DFT results

Ac2Ge2O7 (space group P1) | r²SCAN | formation energy from the elements: -2.82 eV atom⁻¹
Pd12AuB4 (space group Im-3) | r²SCAN | formation energy from the elements: -0.19 eV atom⁻¹